Calculated properties

- cation-codoped polar orthorhombic ZrO$_{2}$ containing Mg (6.25% of cation sites) and Ta (12.5% of cation sites), zero external stress, one special quasi-random Zr$_{26}$Ta$_{4}$Mg$_{2}$O$_{64}$ cell, domain-wall-free switching with interchange of the spacer and polar layers: r2SCAN+rVV10 (remark: not checked against measurements; the band's highest image may be no saddle; another path to the same state is lower) ferroelectric switching barrier 70.6 meV per formula unit
- Zn/Ti co-substituted wurtzite AlN with cation-site fractions of 8.33% Zn and 8.33% Ti, film orientation (0001), 0% biaxial strain, single quasi-random Al$_{40}$Zn$_{4}$Ti$_{4}$N$_{48}$ supercell, lowest unconstrained path located for switching 48 formula units: DFT (LDA) (remark: not checked against measurements) ferroelectric switching barrier 82.7 meV per formula unit
- cation-codoped polar orthorhombic Hf$_{0.5}$Zr$_{0.5}$O$_{2}$ containing Sr (3.12% of cation sites) and Ta (6.25% of cation sites), unstressed, one Zr$_{15}$Hf$_{14}$Ta$_{2}$SrO$_{64}$ SQS, uniform polarization inversion, SA-type oxygen displacement across the cation planes, Pbcm structure on the path: r2SCAN+rVV10 (remark: not checked against measurements) ferroelectric switching barrier 139.8 meV per formula unit, energy of the switched state relative to the initial state, with the dopant sites unchanged -1.0 meV per formula unit, spontaneous polarization P$_{s}$ (half the switched charge along c) 66.9 μC/cm2
- polar o-Hf$_{0.5}$Zr$_{0.5}$O$_{2}$ with 3.12% of the cations replaced by Sr and 1.56% of the O sites left vacant as compensation, (111) film with ε$_{xx}$ = ε$_{yy}$ = -3% in the film plane, one Zr$_{16}$Hf$_{15}$SrO$_{63}$ SQS supercell, all polar units switched together via the tetragonal phase: HSE06 on r2SCAN+rVV10 geometries (remark: not checked against measurements; the tetragonal structure is distorted) ferroelectric switching barrier 38.1 meV per formula unit